First-principles data

MACE-MPA-0 (machine-learned potential) gives Sr2CuGe (No. 160) a ΔEf of -0.4 eV/atom.

BLYP predicts that La2Se2HF (No. 187) has a ΔEf of -2.4 eV/atom.

DFT-PBEsol gives Mn2Fe3Rh2Ni3 (No. 123) a ΔEf of 0.0 eV/atom.

DFT-PBEsol predicts that GaAl4BP6 (No. 156) has a ΔEf of -0.4 eV/atom.

DFT (LDA) gives RePtS3Se (No. 156) (remark: doubtful: it includes the strain energy of another functional's geometry) a ΔEf of -0.3 eV/atom.

DFT-PBEsol gives SnSi3CGe3 (No. 156) a ΔEf of 0.2 eV/atom.

In the lab, CaCrO4 (tetragonal, I41/amd) shows a formation enthalpy of -2.382 eV/atom. DFT-PBEsol predicts that calcium chromate(VI) (No. 74) has a ΔEf of -2.4 eV/atom.

PET-MAD-S 1.6 (machine-learned potential) gives Cu3Al3SiSe8 (No. 81) a ΔEf of -0.7 eV/atom.

vdW-DF-C09 predicts that NiAgB2Cl8 (No. 164) (remark: doubtful: it includes the strain energy of another functional's geometry) has a ΔEf of -0.7 eV/atom.

WC predicts that Mg4ZnSe5 (R-3m) has a ΔEf of -1.1 eV/atom.

Measurements on CdGeP2 (I-42d) find a formation enthalpy of -97.2 kJ/mol. WC predicts that chalcopyrite cadmium germanium diphosphide (remark: doubtful: it includes the strain energy of another functional's geometry) has a ΔEf of -0.1 eV/atom.

DFT-HSE06 gives bismuth tetroxide (No. 141) (remark: doubtful: it includes the strain energy of another functional's geometry) a ΔEf of -0.8 eV/atom.

r2SCAN+rVV10 predicts that Pb5SnS5Te (No. 156) has a ΔEf of -0.6 eV/atom.

mBEEF gives Sc5Sb4Te (No. 71) (remark: doubtful: it includes the strain energy of another functional's geometry) a ΔEf of -1.1 eV/atom.

DFT (LDA) gives Ga4Al4As6BiSb (Pm) (remark: doubtful: it includes the strain energy of another functional's geometry) a ΔEf of -0.3 eV/atom.

rSCAN gives Ba2Ca2SbBiS (No. 107) (remark: doubtful: it includes the strain energy of another functional's geometry) a ΔEf of -1.6 eV/atom.

DFT-PBEsol gives BeZnSi2As4 (P1) a ΔEf of -0.2 eV/atom.

PET-OMat-S (machine-learned potential) gives NbRuCoGa (No. 216) a ΔEf of -0.3 eV/atom.

MS1 predicts that tetragonal La2CoO4 (No. 139) (remark: doubtful: it includes the strain energy of another functional's geometry) has a ΔEf of -2.9 eV/atom.

TM gives Cd2Ge3 (C2/m) (remark: doubtful: it includes the strain energy of another functional's geometry) a ΔEf of 0.2 eV/atom.

DFT-HSE06 predicts that Sr5Te4Se (No. 12) has a ΔEf of -2.0 eV/atom.

SCAN gives Ga2Si4O11 (No. 2) (remark: doubtful: it includes the strain energy of another functional's geometry) a ΔEf of -2.7 eV/atom.

AM05 gives RuPt6Ni (No. 123) (remark: doubtful: it includes the strain energy of another functional's geometry) a ΔEf of 0.0 eV/atom.

DFT (LDA) gives full-Heusler ZrCo2Ga (remark: doubtful: it includes the strain energy of another functional's geometry) a ΔEf of -0.5 eV/atom.